First-principles data

1. α-quartz silicon dioxide, P substitutional on Si complexed with the H interstitial (P(Si)–H(i)), charge +1, spin 1/2, about C1 symmetry, nucleus: Si with 4 O at 1.59 to 1.68 Å, 2.83 Å from the atom with the most spin: HSE06 (remark: this charge is never the stable one) Voronoi atomic spin population ρ 0.001 electrons, d-projected spin magnetization within the atom's PAW sphere 0.001 electrons